Simulation summary

[r²SCAN+rVV10 with HSE06 band edges] InAsS4 [I-4], V(S) defect: no. of unpaired electrons for defect charge +2 = 0.00, no. of unpaired electrons for defect charge +1 = 1, no. of unpaired electrons for defect charge 0 = 0.00, no. of unpaired electrons for defect charge -1 = 1, no. of unpaired electrons for defect charge -2 = 0.00
[r²SCAN] ZrO2 [P42/nmc], N migration by the interstitial mechanism, tetragonal, charge +3 (remark: The lowest form's or the saddle's largest moves, in the smaller cell and then in HSE06, add up to over 0.8 Å, so HSE06's value is less sure): migration barrier for 3D percolation = 0.93 eV
[r²SCAN+rVV10] Cs6GaSb3(100) slab [P2_1/m], Cs termination above Cs and Cs, from the bulk band edges: valence band maximum below the vacuum level = 2.1 eV
[r²SCAN] Y2CuZn2(010) slab [C2/m], Y2CuZn2 termination above Y2CuZn2: shift of the outer Y atoms toward the vacuum, relative to the slab midplane = -0.13 Å, shift of the outer Cu atoms toward the vacuum, relative to the slab midplane = -0.12 Å, shift of the outer Zn atoms toward the vacuum, relative to the slab midplane = -0.02 Å
[r²SCAN with HSE06 band edges] bixbyite In2O3 [Ia-3], In vacancy, site 24d at 0.28 0 0.25 (remark: further charges may be stable): transition level ε(3+/2+) measured from the VBM = 0.06 eV, transition level ε(3+/2+) measured down from the CBM = 2.54 eV, transition level ε(2+/1+) measured from the VBM = 0.99 eV, transition level ε(2+/1+) measured down from the CBM = 1.61 eV, transition level ε(1+/0) measured from the VBM = 1.22 eV, transition level ε(1+/0) measured down from the CBM = 1.38 eV
[r²SCAN] ditantalum boride (Ta2B) [I4/mcm], (110) slab, 2 Ta termination above Ta: work function φ = 4.4 eV
[r²SCAN+rVV10 with HSE06 band edges] Cu2CdSnTe3S [Cm], F(Te) defect, 4b position, fractional coordinates 0.13, 0.25, 0.76, optimal growth conditions for forming the defect: midgap formation energy = 1.39 eV
[HSE] ZnSc2S4 [Fd-3m], Sc(Zn) defect: transition level ε(1+/0) measured from the VBM = 1.55 eV, transition level ε(1+/0) measured down from the CBM = 0.02 eV
[r²SCAN] Sr2Au4Ge3Si(001) slab [P-4m2], Sr termination above Au: work function φ = 2.3 eV
[r²SCAN] Hf2Ni3Rh3(112) slab [Pmmm], Hf2Ni3Rh3 termination above Hf2Ni3Rh3: shift of the outer Ni atoms toward the vacuum, relative to the slab midplane = -0.11 Å, shift of the outer Hf atoms toward the vacuum, relative to the slab midplane = -0.06 Å, shift of the outer Rh atoms toward the vacuum, relative to the slab midplane = -0.03 Å
[r²SCAN] strontium diselenite (SrSe2O5) [P-1], (001) slab, O termination above Se: computed energy gap at the surface = 3.77 eV
[HSE] MoS0.733Te1.267 [P6_3/mmc], random substitutional alloy: computed band gap including spin-orbit coupling = 1.31 eV, computed smallest valence-to-conduction band separation at the same k-point = 1.58 eV, computed bowing constant of the band gap = 0.05 eV
[r²SCAN] Heusler Ni2NbGa(100) slab [Fm-3m], half a layer of Ni termination above NbGa: work function φ = 4.5 eV
[HSE] BaSn3O4(11-20) slab [P-62c], BaO termination above Sn, from the bulk band edges: valence band maximum below the vacuum level = 4.3 eV
[r²SCAN] Sr2CuMnO3S [P4/nmm], dilute Zr impurity (remark: it replaces Mn): ΔH_soln (at solute saturation) = 0.68 eV, volume change = 16.0 Å³ per solute atom
[r²SCAN+U] double perovskite Ca2CrSbO6, V(Cr)^{0} defect, Cr-rich limit: formation enthalpy = 8.4 eV
[r²SCAN with HSE06 band edges] neodymium metaborate (NdB3O6) [C2/c], O(i) defect (remark: further charges may be stable): no. of unpaired electrons for defect charge 0 = 0.00, no. of unpaired electrons for defect charge -1 = 1, no. of unpaired electrons for defect charge -2 = 0.00
[r²SCAN] Zr3Rh7Si4(001) slab [C2/m], half a layer of Zr termination above Rh: shift of the outer Zr atoms toward the vacuum, relative to the slab midplane = -0.36 Å
[r²SCAN] α-beryllium monoxide: energy above the ground-state hull = 0.0 meV atom⁻¹, cohesive energy of the solid = 6.30 eV/atom, crystallographic density Dx = 3.03 g cm⁻³; vs observed: cohesive energy 6.07 eV per atom (atomization enthalpy at 298 K, from measured heats, thermochemical cycle), density 3 g/cm³ (fiber)
[r²SCAN with HSE06 band edges] kyawthuite (bismuth antimonate), V(Bi) defect (remark: further charges may be stable): transition level ε(1-/3-) measured from the VBM = 1.66 eV, transition level ε(1-/3-) measured down from the CBM = 2.63 eV
[r²SCAN] Ca6Sn2Ge [P-62m], (10-10) surface, ending in half a plane of Ca2Ge over Ca: shift of the outer Ge atoms toward the vacuum, relative to the slab midplane = -0.42 Å
[HSE] LaV0.25Ti0.75O3 [Pnma], random alloy: computed band gap = 1.3 eV
[HSE] C20H26O16Zn2(001) slab [P-1], 2 H termination above O, from the bulk band edges: valence band maximum below the vacuum level = 6.5 eV
[HSE] sapphire (aluminum(III) oxide), H(i)–C(Al): defect magnetic moment μ in the q = 0 state = 0 μB
[r²SCAN] Na3Cd2AsO6 [C2/m]: energy above the ground-state hull = 96 meV atom⁻¹, cohesive energy of the solid = 3.67 eV/atom, crystallographic density Dx = 5.39 g cm⁻³
[HSE] MoS1.256O0.744 [R3m], random substitutional alloy: computed band gap including spin-orbit coupling = 1.42 eV, smallest vertical energy gap at the Brillouin-zone points calculated = 2.41 eV, computed bowing constant of the band gap = -0.44 eV
[r²SCAN+rVV10 with HSE06 band edges] KAgHfTe2Se [P2_1/m], V(Hf) defect (remark: further charges may be stable): no. of unpaired electrons for defect charge 0 = 0.00, no. of unpaired electrons for defect charge -3 = 1
[r²SCAN with HSE06 band edges] alpha-quartz SiO2 [P3221], N on O's site: ZPL (e⁻ capture at q = 0) = 3.99 eV, lattice relaxation energy for electron capture by the 0 charge state = 1.24 eV, ⟨ħω⟩ (e⁻ capture, initial q = 0) = 102 meV, lower-bound Huang-Rhys factor for capture of an electron by the defect with charge 0 = 12.2, classical barrier for nonradiative electron capture in the 0 charge state = 1.52 eV, peak emission energy Eem for electron capture at charge 0 (if radiative) = 2.75 eV
[r²SCAN with HSE06 band edges] γ-Ge3N4 [Fd-3m]: p-type Fermi-level pinning energy relative to the valence band maximum = 0.52 eV, depth of the n-type pinning level below EC = -0.30 eV
[r²SCAN] Nb2Be17(0001) slab [R-3m], Be termination above 3 Be: work function φ = 5.0 eV
[HSE] strontium metagermanate (SrGeO3) [P2_1/c], (001) slab, SrO termination above O, from the bulk band edges: E_vac − E_CBM = 1.2 eV
[r²SCAN] Sc2TiO5 [Cmc21], (110) surface, ending in 2 O over O, from the bulk band edges: valence band maximum below the vacuum level = 6.7 eV